DFT results

* BiSnBS4 (P21), substitutional Si impurity at the B site (Si_B): r2SCAN+rVV10 with HSE06 band edges emission width at 300 K (hole capture at charge 0) 0.44 eV
* zircon-type CeSiO4, substitutional Pr impurity at the Ce site (Pr_Ce), in the growth environment that most promotes this defect: r2SCAN with HSE06 band edges (remark: further charges may be stable) formation energy with Fermi level in mid gap 0.89 eV
* Ca2GeSiN4 (I-4), Ca vacancy defect (Vac_Ca), 2c lattice site at (0, 0.5, 0.25) in reduced coordinates: r2SCAN with HSE06 band edges emission width at 300 K (electron capture at charge -1) 0.57 eV
* 3R-MoTe2 (R3m), interstitial Mo: r2SCAN+rVV10 with HSE06 band edges (remark: further charges may be stable) unpaired electrons (charge +2) 0.00, unpaired electrons (charge +1) 1, unpaired electrons (charge 0) 0.00
* Sr4Ir0.75Rh0.25O6 (R-3c), random solid solution: r2SCAN mixing energy -4.6 meV/atom, interaction parameter -0.273 eV per shared site, net spin moment 0.09 μB/atom, density 6.29 g/cm³, volume above Vegard's law 0.0 %
* Pt0.125Zn0.875O (P63mc), random solid solution: HSE06 (remark: The cell didn't keep the structure that is given, since its atoms moved up to 1.1 Å from their sites, so its values are those of a distorted form) calculated band gap 1.18 eV
* Ba(NO3)Cl (101) surface (Pnma), top layer Cl, then Ba, from the bulk band edges: HSE06 ionization energy 8.25 eV
* ZnB2O4 (010) surface (C2/c), top layer Zn, then 2 O, from the bulk band edges: HSE06 electron affinity 1.49 eV